* H interstitial in amorphous In-Ga-Zn-O (In:Ga:Zn = 4:1:1), model 6 (174 atoms/cell), Fermi level at E_C, reservoir ½H₂: DD-PBE0 (remark: a learned potential made the glass; the activation energy is too high, to judge by measurements) lowest formation energy plus long-range migration barrier (charge +1) 0.16 eV
* interstitial Pd in amorphous TaB₂, starting positions at the largest voids, after relaxation, mean over sites: RPBE on r2SCAN geometries (remark: not checked against measurements; a learned potential made the glass; the glass settled further at some sites) solution energy (against bulk Pd) 0.73 eV